Calculated properties

Crystal, Symmetry, System, Functional, EA [eV]
ZnGeN2, "P3m1, #156", "(11-20) facet, d_slab = 9.6 Å", HSE06, 4.77
LuTaO4, P2/c, "(001) surface, 10.5 Å film", PBEsol, 3.14